Calculated properties

At the r2SCAN ΔSCF on r2SCAN+rVV10 geometries level, a surface Zn atom (bonded to 3 O, and to N of the adsorbate; 1.7 Å below the adsorbate-free surface's top heavy atom) beside intact adsorbed aniline on pristine surface of amorphous InGaZnO$_4$ (adsorbed at an areal density of 0.86/nm²) (remark: its lab check passed, but had no case like this; one small patch, and a learned potential made the glass) shows a XPS chemical shift of Zn 2p3/2 from the substrate component of 0.28 eV, an initial-state contribution to the Zn 2p3/2 core-level shift relative to the substrate peak of 0.24 eV and a final-state component of the Zn 2p3/2 CLS (referenced to the substrate line) of 0.04 eV.
According to HSE06 ΔSCF on r2SCAN+rVV10 geometries, a surface Zn atom (bonded to 3 O, and to N of the adsorbate; 1.6 Å below the adsorbate-free surface's top heavy atom) beside intact adsorbed aniline on hydroxylated (0001) slab of wurtzite ZnO (bridging OH: 5.6 nm⁻²) (adsorbed at an areal density of 0.92/nm²) (remark: the slab has an unscreened polarization field; the slab's own field lowers the top's lines by roughly 0.2 eV against the substrate's; a bond of the surface opens) has a XPS chemical shift of Zn 2p3/2 from the substrate component of 0.22 eV.